Computed values

When an As dangling bond (backed by one Al, one Ga and one In) with O in place of the As near the interface of Al2O3 on As-terminated In0.5Ga0.5As(001) (in In0.5Ga0.5As, 0.8 Å from the lower As-terminated In0.5Ga0.5As(001)/Al2O3 interface (no. 2)) is calculated with r²SCAN (remark: one site in one model; the defect moves or rebonds away from this site; not checked against measurements), the passivation reaction energy (negative if exothermic) exchanging atoms with O2 molecules and grey As (Fermi level at mid-gap of In0.5Ga0.5As) is -2.32 eV.